Simulation summary

* Ba3SnS in Pnma: r2SCAN+rVV10 bulk modulus 30 GPa
* TaFe2Be3 in P6/mmm: DFT-PBEsol bulk modulus 205 GPa
* Zr3WRe5 in Cmcm: DFT-r2SCAN bulk modulus 260 GPa
* NaNi3O6 in C2/m: r2SCAN+U bulk modulus 75 GPa
* AgAu2Al3O6 in C2/m: DFT-r2SCAN bulk modulus 186 GPa
* Tl2CeO3 in C2/m: DFT-r2SCAN bulk modulus 72 GPa
* ScZr2SnN2 in P63/mmc: DFT-r2SCAN bulk modulus 170 GPa
* MgBeInAsTe2 in P6_3mc: r2SCAN+rVV10 bulk modulus 51 GPa